| compound | space group | theory | result |
|---|---|---|---|
| TlCl$_2$ | I4$_1$/a | r²SCAN+rVV10 | energy separation between the two highest valence bands 0.06 eV |
| La3Ge3Si2 | Cmcm | r2SCAN meta-GGA | imaginary part of the interband dielectric function at 0.5 eV 76; imaginary part of the interband dielectric function at 0.75 eV 55; imaginary part of the interband dielectric function at 1 eV 36; imaginary part of the interband dielectric function at 1.25 eV 32; imaginary part of the interband dielectric function at 1.5 eV 27; imaginary part of the interband dielectric function at 2 eV 16 |
| Hf$_5$C$_4$N | Immm | r2SCAN meta-GGA | imaginary part of the interband dielectric function at 3 eV 9.2; imaginary part of the interband dielectric function at 5 eV 8.3 |
| Ag$_2$CdGeTe$_2$Se$_2$ | Fmm2 | HSE06+SOC | average electron effective mass 0.10 mₑ |